[r²SCAN+rVV10] NiSi2Sb (P3m1): crystal density = 5.16 g/cm3, signed distance to the hull of all other phases (positive above) = 125 meV atom⁻¹, E_coh = 4.48 eV per atom, density of states at the Fermi energy = 0.27 per eV per atom
[r2SCAN] MnAl2 (C2/c), NSP calculation: crystal density = 4.64 g/cm3, E_coh = 3.51 eV per atom, density of states at the Fermi energy = 1.318 per eV per atom
[r²SCAN+U] Li2FeSnO4 (I-4m2): crystal density = 5.23 g/cm3
[r²SCAN+rVV10] MgWMo2Se6 (C2/c): crystal density = 7.13 g/cm3, signed distance to the hull of all other phases (positive above) = 87 meV atom⁻¹, E_coh = 4.60 eV per atom
[r2SCAN] SrCu2F6 (C2/m): crystal density = 4.24 g/cm3, signed distance to the hull of all other phases (positive above) = 41 meV atom⁻¹, E_coh = 4.26 eV per atom
[r2SCAN] CaIn2 (Fd-3m): crystal density = 5.58 g/cm3, signed distance to the hull of all other phases (positive above) = 125 meV atom⁻¹, E_coh = 2.76 eV per atom, density of states at the Fermi energy = 0.41 per eV per atom
[r²SCAN+U+rVV10] NiSb3O6 (P1): crystal density = 5.98 g/cm3, signed distance to the hull of all other phases (positive above) = 41 meV atom⁻¹
[r2SCAN] Cr4O7 (P-1): crystal density = 5.00 g/cm3, signed distance to the hull of all other phases (positive above) = 10 meV atom⁻¹, E_coh = 5.36 eV per atom, density of states at the Fermi energy = 0.30 per eV per atom
[r2SCAN] LaTi4Pd2 (Pmmn): crystal density = 6.60 g/cm3, signed distance to the hull of all other phases (positive above) = 42 meV atom⁻¹, E_coh = 4.80 eV per atom, density of states at the Fermi energy = 0.88 per eV per atom
[r²SCAN+rVV10] FeIn2SiSe6 (C2/c): crystal density = 4.83 g/cm3, signed distance to the hull of all other phases (positive above) = 28 meV atom⁻¹, E_coh = 3.67 eV per atom
[r²SCAN+rVV10] InSb (P42/mnm): crystal density = 5.36 g/cm3, signed distance to the hull of all other phases (positive above) = 79 meV atom⁻¹, E_coh = 2.84 eV per atom; vs measured: InSb (F-43m): cohesive energy = 128 kcal/mol (four-coordinate structure); InSb (zincblende, F-43m): density = 5.7751 g/cm³ (300 K)
[r2SCAN] Ge3MoN3 (P-3m1): crystal density = 6.35 g/cm3, signed distance to the hull of all other phases (positive above) = 79 meV atom⁻¹, E_coh = 4.70 eV per atom, density of states at the Fermi energy = 0.09 per eV per atom
[r²SCAN+rVV10] AlP (aluminum monophosphide) (P4_2/mnm): crystal density = 2.25 g/cm3, E_coh = 4.30 eV per atom; vs measured: AlP (F-43m): cohesive energy = 198 kcal/mol; AlP (sphalerite, F-43m): density = 2.36 g/cm³ (X-ray density)
[r2SCAN] Zr3Ni4Bi4 (I-42m): crystal density = 9.48 g/cm3, signed distance to the hull of all other phases (positive above) = -69 meV atom⁻¹, E_coh = 4.50 eV per atom
[r2SCAN] NbPt3 (I4/mmm): crystal density = 18.01 g/cm3, E_coh = 6.58 eV per atom, density of states at the Fermi energy = 0.487 per eV per atom
[r2SCAN] CaMn2GeN4 (P1): crystal density = 5.11 g/cm3, signed distance to the hull of all other phases (positive above) = 71 meV atom⁻¹, E_coh = 4.57 eV per atom, density of states at the Fermi energy = 0.13 per eV per atom
[r²SCAN+rVV10] ScAlNb2Te6 (P1): crystal density = 5.99 g/cm3, signed distance to the hull of all other phases (positive above) = 73 meV atom⁻¹, E_coh = 4.37 eV per atom, density of states at the Fermi energy = 0.30 per eV per atom
[r²SCAN+rVV10] AsTeO4Br (P-1): crystal density = 4.87 g/cm3, signed distance to the hull of all other phases (positive above) = 78 meV atom⁻¹, E_coh = 3.63 eV per atom
[r2SCAN] NiGe3 (P-3m1): crystal density = 6.31 g/cm3, signed distance to the hull of all other phases (positive above) = 63 meV atom⁻¹, E_coh = 4.14 eV per atom, density of states at the Fermi energy = 0.20 per eV per atom
[r²SCAN+rVV10] RbCaScS3 (P21/m): crystal density = 3.14 g/cm3, signed distance to the hull of all other phases (positive above) = 86 meV atom⁻¹, E_coh = 4.83 eV per atom
[r²SCAN+rVV10] PdTi2S4 (C2/m): crystal density = 4.56 g/cm3, E_coh = 5.13 eV per atom, density of states at the Fermi energy = 0.219 per eV per atom
[r2SCAN] TlAsO3 (P21): crystal density = 5.83 g/cm3, signed distance to the hull of all other phases (positive above) = 49 meV atom⁻¹, E_coh = 3.90 eV per atom
[r2SCAN] Ti5W (Cmmm): crystal density = 6.89 g/cm3, signed distance to the hull of all other phases (positive above) = 86 meV atom⁻¹, E_coh = 5.16 eV per atom, density of states at the Fermi energy = 1.27 per eV per atom
[r2SCAN] Ba3Ni2P4 (P4_12_12), NSP calculation: crystal density = 5.31 g/cm3, E_coh = 4.09 eV per atom, density of states at the Fermi energy = 0.272 per eV per atom
[r2SCAN] Zr5FeAu2 (P4mm): crystal density = 9.41 g/cm3, signed distance to the hull of all other phases (positive above) = 56 meV atom⁻¹, E_coh = 5.32 eV per atom, density of states at the Fermi energy = 0.54 per eV per atom
[r2SCAN] YScMnNiIr (P2_1/c): crystal density = 8.02 g/cm3, signed distance to the hull of all other phases (positive above) = 27 meV atom⁻¹, E_coh = 5.23 eV per atom, density of states at the Fermi energy = 0.50 per eV per atom
[r²SCAN+rVV10] RuN2O7 (P2/m), NSP calculation: crystal density = 2.78 g/cm3, E_coh = 3.93 eV per atom
[r2SCAN] ZrCoPdIn (F-43m): crystal density = 9.10 g/cm3, signed distance to the hull of all other phases (positive above) = 5 meV atom⁻¹, E_coh = 4.75 eV per atom, density of states at the Fermi energy = 0.35 per eV per atom
[HSE06+D3] ordered CuTe0.2S0.8 (P-3m1): crystal density = 5.48 g/cm3
[r²SCAN+rVV10] PtSb2S4 (P-1): crystal density = 5.59 g/cm3, signed distance to the hull of all other phases (positive above) = 75 meV atom⁻¹, E_coh = 3.74 eV per atom
[r2SCAN] Ba3P2F4 (P4/mmm): crystal density = 4.30 g/cm3, signed distance to the hull of all other phases (positive above) = 89 meV atom⁻¹, E_coh = 4.86 eV per atom
[r2SCAN] HfTi8PbSi2C6 (P3m1): crystal density = 6.42 g/cm3, signed distance to the hull of all other phases (positive above) = 41 meV atom⁻¹, E_coh = 6.52 eV per atom, density of states at the Fermi energy = 0.39 per eV per atom